A surface In atom (bonded to 5 O, and to O of the adsorbate; 1.4 Å below the adsorbate-free surface's top heavy atom; one of 2 alike) beside reacted hexafluoroacetylacetone (enol) (split into C5HF6O2 (on In) and H (on O)) on (111) facet of In<sub>2</sub>O<sub>3</sub> in the bixbyite structure, hydroxylated to 3.4 bridging OH per nm² (surface coverage 0.56 nm⁻²) was studied in PBEsol ΔSCF on r2SCAN+rVV10 geometries (remark: its lab check passed, but had no case like this; its calibration, in a metal, may not carry over; other products may be lower), where its In 3d5/2 core-level binding energy (CLBE, from the surface's pre-adsorption vacuum level, aligned to one measured peak) equals 448.48 eV.